Task: estimate the MACE-MPA-0 (machine-learned potential) result for the (11-20) surface of CoCu in P-6m2 (6.2 Å film).
Answer: surface energy σ 1.82 J/m2

Task: estimate the PBEsol result for a NaGaTe₂(101) slab in I4/mcm (15.5 Å thin film).
Answer: surface energy σ 0.40 J/m2

Q: What does TPSS give for a (110)-oriented surface of Li$_{2}$ClBr in P4/mmm (10.7 Å film) (remark: doubtful: it includes the strain energy of another functional's geometry)?
A: The surface energy σ is 0.08 J/m2.

Q: What does PBEsol give for the (001) surface of α-Sr2VO4 in I4/mmm (18.8 Å film)?
A: The surface energy σ is 0.67 J/m2.

Task: estimate the r2SCAN result for a (010)-oriented surface of delta-CsPbI$_{3}$ (4.8 Å film) (remark: doubtful: it includes the strain energy of another functional's geometry).
Answer: surface energy σ 0.13 J/m2

Q: What does PBE give for a (11$\bar{2}$0)-oriented surface of Si$_{3}$C$_{2}$Sn in P3m1 (3.5 Å film)?
A: The surface energy σ is 0.54 J/m2.

Task: estimate the SevenNet-0 (machine-learned potential) result for a (100)-oriented surface of IrPdSi$_{2}$ in Pmn2$_{1}$ (3.5 Å film).
Answer: surface energy σ 1.16 J/m2

Task: estimate the PBE result for a (001)-oriented surface of monoclinic HfO$_{2}$ in P2$_{1}$/c (5.3 Å film).
Answer: surface energy σ 1.12 J/m2

Task: estimate the PBE+D3(BJ) result for the (110) surface of chalcopyrite CuGaSe2 in I-42d (4.0 Å film) (remark: doubtful: it includes the strain energy of another functional's geometry).
Answer: surface energy σ 0.51 J/m2

Q: What does PET-OMat-S (machine-learned potential) give for a (110)-oriented surface of L21 VFe$_{2}$Al (4.0 Å film)?
A: The surface energy σ is 2.58 J/m2.

Task: estimate the revPBE result for a (010)-oriented surface of TiMo in Cmmm (13.9 Å film).
Answer: surface energy σ 2.18 J/m2

Task: estimate the PBE result for a (0001)-oriented surface of layered hexagonal AlN in P6$_{3}$/mmc (10.4 Å film).
Answer: surface energy σ 0.76 J/m2

Q: What does PBE give for the (001) surface of FeSb2 in Pnnm (6.6 Å film)?
A: The surface energy σ is 0.96 J/m2.

Task: estimate the WC result for a (001)-oriented surface of alpha-cristobalite SiO$_{2}$ (8.8 Å film) (remark: doubtful: it includes the strain energy of another functional's geometry).
Answer: surface energy σ 2.01 J/m2
Measurements on SiO2 (phase not stated) find a mean surface energy of 0.287 J/m².

Task: estimate the WC result for the (001) surface of LuN in Fm-3m (7.1 Å film) (remark: doubtful: it includes the strain energy of another functional's geometry).
Answer: surface energy σ 1.34 J/m2

Q: What does MEAM (force field) give for a (11$\bar{2}$0)-oriented surface of FePt in R$\bar{3}$m (6.7 Å film)?
A: The surface energy σ is 2.60 J/m2.